Simulation summary

ZrO2 (P42/nmc), (100) surface, 3.6 Å film by DFT-PBE → CBM depth below vacuum 2.5 eV [observed: ZrO2 (phase not stated): electron affinity 2.07 eV]
half-Heusler lithium zinc nitride, (110) face, 10.4 Å film by RPBE+D3 → CBM depth below vacuum 3.0 eV
rhombohedral GeBi₂Te₄ (No. 160), two-dimensional crystal, 1 layer by rev-vdW-DF2 (remark: doubtful) → CBM depth below vacuum 4.4 eV
aurous bromide, substitutional iodine impurity at the bromine site in a sheet, 1 in 18 by DFT-HSE06 (remark: doubtful) → CBM depth below vacuum 2.9 eV
monoclinic Ta₂S₅ (No. 12), two-dimensional crystal, 1 layer by DFT (LDA) → CBM depth below vacuum 5.9 eV
LiInBr2I2 (P2/m), sheet, 1 layer by DFT (LDA) → CBM depth below vacuum 5.0 eV
trigonal TlAlPAs (No. 156), (11-20) face, 8.2 Å film by optB86b-vdW → CBM depth below vacuum 4.3 eV
tetragonal bismuth oxyselenide (No. 139), (101) face, 7.4 Å film by HSE06@PBE → CBM depth below vacuum 2.8 eV
HfZrS₄, two-dimensional crystal by DFT-PBEsol → CBM depth below vacuum 5.3 eV
cubic calcium difluoride (No. 225), (111) face, 6.2 Å film by DFT-HSE06 → CBM depth below vacuum 1.1 eV
rhombohedral In₂GaAlO₆ (No. 148), (11-20) face, 10.5 Å film by HSE06@PBE → CBM depth below vacuum 4.9 eV
t-hafnium(IV) oxide, (100) face, 19.7 Å film by HSE06@PBE → CBM depth below vacuum 1.5 eV [observed: HfO2 (phase not stated): electron affinity 2.5 eV]
AgCuS (Cmcm), (100) surface, 5.9 Å film by vdW-DF-C09 → CBM depth below vacuum 3.7 eV
hexagonal MoSeTe (No. 186), two-dimensional crystal, 3 layers by DFT-PBE (remark: doubtful) → CBM depth below vacuum 5.3 eV
orthorhombic boron nitride (No. 42), two-dimensional crystal, 3 layers by HSE06@PBE → CBM depth below vacuum 1.4 eV [observed: BN (cubic, F-43m): electron affinity -0.3 eV]
GeBiSbTe₄, two-dimensional crystal by DFT-PBEsol (remark: doubtful) → CBM depth below vacuum 4.8 eV
BiSb5Te9 (Cm), sheet, 2 layers by PBE+D3(BJ) → CBM depth below vacuum 4.3 eV
Sb₄SSe₅, two-dimensional crystal by DFT-PBE → CBM depth below vacuum 4.8 eV
orthorhombic gold sesquioxide (No. 43), (010) face, 6.5 Å film by PW91 → CBM depth below vacuum 6.5 eV
orthorhombic zinc germanium dinitride (No. 33), (100) face, 8.1 Å film by DFT-PBEsol → CBM depth below vacuum 4.5 eV
rhombohedral sodium bismuth disulfide (No. 166), (11-20) face, 4.0 Å film by DFT-PBEsol → CBM depth below vacuum 2.6 eV
zinc monoxide, (10-10) face, 11.4 Å film by PBEsol+D3 → CBM depth below vacuum 4.8 eV [observed: electron affinity 4.6 eV (single crystal, (10-10) face, sputtered and annealed, extrapolated to time zero after annealing, ARUPS)]
chalcopyrite BeSnAs₂ (No. 122), (110) face, 7.9 Å film by RPBE → CBM depth below vacuum 4.2 eV
monoclinic sodium cuprate(III) (No. 12), (010) face, 4.2 Å film by DFT-PBE → CBM depth below vacuum 4.7 eV